Computed values

[r2SCAN+rVV10 on rescaled rev-vdW-DF2 geometries] migration of the N atom from a deeper site toward the Al-terminated (100) surface of NiAl, the most weakly bound atom of an adsorbed layer of 4.5 N atoms/nm² (3 per cell), with the others left on the surface, from its most stable site up to 2.15 Å deep to that on the surface (remark: not checked against measurements): overall barrier height excluding zero-point energy = 0.03 eV
[DD-r2SCAN] rutile stannic oxide [P42/mnm, no. 136], Ta_Sn–Zn_Sn complex, in its lowest form at each charge (remark: the supercell may bias an open shell's anisotropy; not checked against measurements): lowest principal elastic dipole moment at charge 0 (positive sign: defect expands the lattice) = -5.5 eV, second-largest principal component of the elastic dipole tensor for charge state 0 (positive if the defect expands the lattice) = -2.6 eV, largest principal value of the elastic dipole tensor in charge state 0 (positive for lattice expansion) = 8.1 eV
[r2SCAN ΔSCF on r2SCAN+rVV10 geometries] Ge(100)-(2×1), with one H on each dimer atom, C atom (in C9H17N2Zr; bonded to 3 H and N; one of 4 alike) of the adsorbed product of the step Ge-H* + ZrCp(NMe2)3 → Ge-Zr(C5H5)(NMe2)2* + HNMe2, coverage 0.78 per nm² (remark: its lab check passed, but had no case like this; the product may have lower forms): C 1s binding energy (referenced to the vacuum level of the adsorbate-free surface, calibrated to one measured line) = 290.51 eV
[B3LYP-D4/C-PCM with no outer waters] [Zr(C2H5O2)(OH)(H2O)5]²⁺ complex in water, distorted capped octahedral, singlet, ligand bound by 1 alcohol O, protonated at alcohol O; ligand, in any protonation state: ethylene glycol: O–H bond length of the H with the most positive partial charge = 0.972 angstrom, zero-point energy correction = 561.0 kJ mol⁻¹, coordination number of Zr = 7
[TASK on r2SCAN+rVV10 geometries] HfS2 (P-3m1) with N on 2.08% of the S sites (6.2×10²⁰ cm⁻³), bulk layered crystal, periodic array of neutral dopants, at the undoped r2SCAN+rVV10 lattice, no spin-orbit coupling (remark: not checked against measurements): energy shift on doping of the lowest component of the split conduction band minimum = -0.051 eV, spectral weight of the lowest level of the split conduction band edge = 64 %, doping-induced shift of the second-lowest level of the split conduction band edge = 0.358 eV, fraction of conduction-band-edge spectral weight in the second lowest of the split levels = 20 %, ΔE on doping (3rd-lowest sublevel of the split CB edge) = 0.547 eV, percentage spectral weight of the third-lowest split CBM level = 11 %
[optB88-vdW//rev-vdW-DF2] bond scission step SiH2I2* → SiHI2* + H* on the Co/Si-terminated (100) facet of CoSi at an initial coverage of 8.5 Cl* per nm², 1.17 nm² cell (remark: the same calculation in rev-vdW-DF2 missed its lab check on clean surfaces' barriers; the surface itself rearranges; it may split as it lands; the layer rearranges into a higher form than its reference, and a lower one may exist): intrinsic activation energy of the surface step, from the adsorbed reactant = 2.20 eV
[RPBE//rev-vdW-DF2] the reaction HCOOH* → COOH* + H* on Rh(111) precovered with 3.0 CH2CHCH2 per nm², 1.01 nm² cell (remark: not checked against measurements): reaction energy relative to isolated adsorbed species, without coadsorbate interactions = -0.51 eV
[RPBE on rescaled rev-vdW-DF2 geometries] N_i beneath the ferromagnetic Co(0001) surface, the most weakly bound atom of an adsorbed layer of 10.5 N atoms/nm² (5 per cell), with the others left on the surface, most stable site up to 2.15 Å deep (remark: the same calculation in rev-vdW-DF2 missed its lab check on pure metals; metastable, as a structure with another adatom moved lies lower): energy relative to adsorbed N = -0.04 eV
[PBEsol] (101) surface of α-cristobalite SiO2 with 4.9 Q³ silanols/nm², band of the bend of OH bonded to Si (mixed with the Si-O stretch of OH bonded to Si; the 3rd highest in wavenumber of 4 such; one mode per cell) at the reacting site after the step O-H* + Si(nPr)(OMe)3 → O-Si(nPr)(OMe)2* + MeOH, 1.6 nm² cell (remark: not checked against measurements; the product may have lower forms): per-cell infrared absorption intensity for light polarized normal to the surface = 110 km/mol
[r2SCAN] amorphous In-Ga-Zn oxide (In:Ga:Zn = 3:2:1), O atom (bonded to 2 In and 1 Ga; 3.96 Å from the defect) at interstitial H (charge -1; as a hydroxyl; nearest metals Ga at 2.4 Å, In at 2.7 Å, Ga at 2.8 Å, Ga at 3.0 Å and Ga at 3.0 Å) (remark: such values missed their lab check; a learned potential made the glass; metals trap two of the electrons, and in HSE06 such forms are almost never as stable as charge +1): C_Q(¹⁷O) = 5.17 MHz, asymmetry η_Q of the quadrupole coupling tensor = 0.68
[r2SCAN] Si_2Ge≡Ge• dangling bond with added F, near the SiO2/relaxed Si0.5Ge0.5(001) interface, 1.4 Å into the Si0.5Ge0.5 from interface 1 (remark: one site in one model; shallow levels aren't counted; a lower structure may be missing): stable charge state across the Si0.5Ge0.5 band gap = 0.00 e
[r2SCAN] titanium monocarbide [Fm-3m, no. 225], indium diffusion via vacancies, on C's site, paired with a vacancy of C (remark: this method missed its lab check): activation energy for diffusion with a frozen-in vacancy concentration = 3.01 eV
[HISS] As vacancy with added NH near the interface of Al2O3 on cation-terminated In0.5Ga0.5As(001), 2.0 Å into the In0.5Ga0.5As from interface 1, the upper cation-terminated (001) face of In0.5Ga0.5As against Al2O3 (remark: one site in one model; includes a wider rearrangement of the stack; not checked against measurements): free-radical NH binding energy (positive for binding), total charge +1 unchanged = 4.70 eV, free-radical NH binding energy (positive for binding), total charge 0 unchanged = 4.09 eV, free-radical NH binding energy (positive for binding), total charge -1 unchanged = 3.77 eV, NH removal energy to a free NH radical with E_F at the In0.5Ga0.5As valence-band maximum = 4.70 eV, energy released on binding a free NH radical, Fermi level at the middle of the In0.5Ga0.5As band gap = 4.70 eV, E_b(NH) relative to the isolated NH radical, E_b > 0 if bound, E_F = E_C of In0.5Ga0.5As = 4.69 eV
[r2SCAN ΔSCF] amorphous In-Ga-Zn oxide (In:Ga:Zn = 1:3:2), metal with a share of the trapped electrons at an O vacancy holding one H (charge -1; with two electrons trapped on metals) (remark: not checked against measurements; a learned potential made the glass; some sites may ionize in a larger cell; some sites aren't minima in HSE06; some sites include a lasting rearrangement of the glass; most sites are probably less stable than at charge +1): Ga 2p XPS BE shift variability between sites where the probed atom is Ga (1 SD, n = 22) = 0.30 eV
[r2SCAN-D4//ωB97X-D3(BJ)] the gas-phase dissociative electron attachment e⁻ + WCl5(NiPr2) → WCl4(NiPr2) + Cl⁻ (remark: not checked against measurements): thermochemical reaction threshold ΔE(0 K) = -1.36 eV
[r2SCAN on HSE06 geometries] hexagonal gallium(III) nitride, Os_Ga center, charge 0, spin 1/2, about Cs symmetry, nucleus: Os with 4 N at 1.98 to 2.07 Å, part of the defect and with the most spin (remark: transition-metal guests' couplings missed their lab check; the orbital term is left out, and may be large; the isotropic part lacks core polarization; in a test radical the isotropic part was over 25% off the all-electron value): ¹⁸⁹Os hyperfine anisotropy (A_∥ − A_iso)/2 = 73.3 MHz
[TASK on r2SCAN+rVV10 geometries] hexagonal MoTe2 (2H, P63/mmc) with 12.5% Nb occupancy of the Mo site (1.6×10²¹ Nb atoms/cm³), bulk layered crystal, periodic array of neutral dopants, at the undoped r2SCAN+rVV10 lattice, no spin-orbit coupling (remark: not checked against measurements): net magnetisation per impurity atom = 0.43 Bohr magnetons, atom-resolved magnetic moment M(Nb) = 0.04 Bohr magnetons, spin magnetic moment on the atoms coordinating Nb = -0.04 Bohr magnetons
[LAK ΔSCF on r2SCAN geometries] indium gallium oxide (amorphous, 1 In per 5 Ga), Ga atom (neighbours O at 1.82, 1.91, 1.91, 1.95 and 1.96 Å; nearest metal Ga at 2.87 Å), defect-free, quenched sample 5 (remark: not checked against measurements; a learned potential made the glass): Ga 2p XPS binding energy shift vs. the mean over Ga atoms in the defect-free film = -0.41 eV
[r2SCAN+rVV10//rev-vdW-DF2] reaction of gaseous TiCl4 with 4 Si2H6(g) to give solid TiSi2, 2 SiCl2(g), 4 H2(g) and 4 SiH4(g) (remark: this method missed its lab check, putting depositions too far uphill): ΔE_rxn (electronic) = 2.69 eV, free energy of reaction, ΔG_r, at 200 °C and a partial pressure of 1 bar for each gas = -0.22 eV, free energy of reaction, ΔG_r, at 300 °C and a partial pressure of 1 bar for each gas = -0.76 eV, free energy of reaction, ΔG_r, at 400 °C and a partial pressure of 1 bar for each gas = -1.30 eV
[r2SCAN + harmonic transition-state theory] titanium silicocarbide [P63/mmc, no. 194], hydrogen diffusing interstitially, no tunneling, in the slowest direction, along [001] (remark: not checked against measurements): log₁₀[D(100 °C)/(m² s⁻¹)] = -24.4, log₁₀[D(400 °C)/(m² s⁻¹)] = -15.9, log₁₀[D(800 °C)/(m² s⁻¹)] = -12.2, diffusion activation energy Q (from the slope of the Arrhenius plot at 400 °C) = 1.37 eV, log10 of the diffusion pre-exponential factor D_0 (m²/s) at 400 °C = -5.7
[HSE06 on r2SCAN geometries] indium zinc oxide (amorphous, 1 In per 2 Zn), H atom (neighbours Zn at 1.83 Å (which has 4 O), In at 1.89 Å (5 O), In at 2.28 Å (5 O); nearest O at 2.41 and 2.48 Å) at interstitial H (charge -1; as H on metal; nearest metals Zn at 1.8 Å, In at 1.9 Å, In at 2.3 Å, Zn at 2.8 Å and Zn at 3.2 Å) (remark: such values missed their lab check, which had only other elements; a learned potential made the glass; usually not the lowest form at this charge; includes a lasting rearrangement of the glass): ²H quadrupole coupling constant C_Q = -0.037 MHz, asymmetry η_Q of the quadrupole coupling tensor = 0.26
[r2SCAN+rVV10] freestanding (111)-oriented Hf0.5Zr0.5O2 thin film 6 cation layers thick, cut from the ferroelectric orthorhombic Pca2_1 phase, polar axis c, Hf and Zr in alternate planes, with 1 × (OH⁻ added on the positive face and H⁺ added on the negative face), doped with 1 Si for Hf per 45 Å² cell, dopants in the outermost cation layer at the polarization's positive face (remark: not checked against measurements; sensitive to the arrangement of H): change in E_vac(positive polar face) − E_vac(negative polar face) due to doping = -0.28 eV
[HSE06-D3//r2SCAN+rVV10] EtSH adsorbed on bare Si(111), with adatoms and rest atoms (2×2), coverage 0.65 per nm², reacted: split into C2H5S (on Si) and H (on Si), 1 S-H bond opened (remark: the same calculation in r2SCAN+rVV10 missed its lab check; other products may be lower): energy change on reactive adsorption of the gas-phase molecule (negative if exothermic) = -2.62 eV
[r2SCAN on r2SCAN+rVV10 geometries] 1 ML H(fcc)/Ru(0001), C atom (bonded to 2 H and C, and to 2 Ru of the surface) of intact adsorbed C2H2, coverage 0.99 per nm² (remark: at best metastable, as a reacted form is lower; a bond of the surface opens): ground-state q_Bader(C) = -0.23 e, q_Bader(C) with the core hole (hole charge included) = -1.22 e, ΔN_Bader of the adsorbate (core-hole state minus ground state, overestimates charge transfer) = 0.80
[ωB97X-D3(BJ)] gaseous GaMe3(py)⁺, doublet, cation of: trimethyl(pyridine)gallium: ZPE correction = 5.395 eV
[LAK on r2SCAN geometries] a-In–Ga–Zn–O with cation ratio In:Ga:Zn = 4:1:1, O atom (bonded to 3 In and 1 Zn; to 2 In and 1 Zn without the defect; 3.06 Å from the defect) at an O vacancy with one H 4.0 Å away (charge -1; as H on metal; the missing O was bonded to 4 In; the metals nearest to the vacant site are In at 1.7 Å, In at 1.9 Å, In at 2.0 Å, Zn at 3.7 Å and Ga at 3.8 Å) (remark: such values missed their lab check; a learned potential made the glass; metals trap two of the electrons, and in HSE06 such forms are almost never as stable as charge +1): C_Q(¹⁷O) = 3.09 MHz
[PBE0-D3(BJ)//ωB97X-D3(BJ)] gas-phase reaction W(CH3)4(OH)2 + H2O → W(CH3)3(OH)3 + CH4 (remark: the same calculation in ωB97M-V missed its lab check on transition metals' reaction enthalpies): ΔH of reaction at 298 K = -116.0 kJ mol⁻¹
[LAK on r2SCAN geometries] amorphous In-Ga oxide (In:Ga = 1:1), In atom (neighbours O at 2.12, 2.15, 2.19, 2.20 and 2.39 Å; H at 1.80 Å; nearest metal In at 3.27 Å; 1.8 Å from the defect) at interstitial H (charge -1; as H on metal; nearest metals In at 1.8 Å, In at 2.1 Å, In at 3.1 Å, Ga at 3.3 Å and Ga at 3.3 Å) (remark: such values missed their lab check, which had only other elements; a learned potential made the glass; usually not the lowest form at this charge; includes a lasting rearrangement of the glass): nuclear quadrupole interaction constant C_Q(¹¹⁵In) = 271 MHz, asymmetry η_Q of the quadrupole coupling tensor = 0.75
[RPBE//rev-vdW-DF2] the reaction SiH3Cl* → SiH2Cl* + H* on Si-terminated TaSi2(10-12) precovered with 3.9 N(CH3)2 per nm², 1.53 nm² cell (remark: the saddle has no imaginary mode on a rigid slab; the layer rearranges into a higher form than its reference, and a lower one may exist; it binds differently on the clean surface): TS energy shift, covered minus clean surface, gas-referenced = 0.98 eV
[r2SCAN with HSE06 band edges] Al8SbAs7 [F-43m, no. 216], F_Sb center, an ordered alloy: ZPL energy for electron capture by the +2 charge state = 0.92 eV, Franck-Condon shift d_FC for capture of an electron by a center of charge +2 = 0.37 eV, average vibrational quantum for electron capture by a centre of charge +2 = 18 meV, lower bound on the HR factor for electron capture at charge +2 = 20.6, classical NMP barrier (e⁻ capture, initial charge state +2) = 0.21 eV, photoluminescence linewidth at room temperature for recombination of a conduction-band electron with the defect in charge state +2 = 0.33 eV
[LAK on r2SCAN geometries] amorphous In-Ga oxide (In:Ga = 3:1), O atom (neighbours In at 2.09 Å (which has 5 O), In at 2.15 Å (6 O), In at 2.15 Å (6 O); 3.99 Å from the defect) at interstitial H (charge -1; as H on metal; nearest metals Ga at 1.6 Å, Ga at 2.9 Å, In at 2.9 Å, In at 3.0 Å and Ga at 3.2 Å) (remark: such values missed their lab check; a learned potential made the glass; usually not the lowest form at this charge): C_Q(¹⁷O) = 0.92 MHz, asymmetry η_Q of the quadrupole coupling tensor = 0.67
[harmonic transition-state theory on rev-vdW-DF2] the reaction NH3* + F* → NH2* + HF* on Al-terminated D023-ZrAl3(110) (remark: this method missed its lab check on barriers; a lower minimum lies just before the saddle): log10 of the forward reaction rate per site in s⁻¹ at unit coverages and 200 °C = -4.0, log10 of the forward reaction rate per site in s⁻¹ at unit coverages and 300 °C = -1.2, log10 of the forward reaction rate per site in s⁻¹ at unit coverages and 400 °C = 0.8